First-principles data

Ni₃Sn [I4/mmm], -3% biaxial strain parallel to (110) by rev-vdW-DF2 → density of states within about 0.2 eV of the Fermi level 0.636 states/eV per atom, mean Fermi velocity 4.213 10⁵ m/s